DFT results

Q: What does PBEsol give for OTi$_{3}$ (P312) (+2% biaxial strain in the (0001) plane)?
A: The electronic density of states near the Fermi level (within about 0.4 eV) is 0.665 states/eV per atom, the E$_{strained}$ − E$_{unstrained}$ is 10.57 meV per atom and the mean in-plane stress σ$_{∥}$ (positive = tensile) is 6.212 GPa.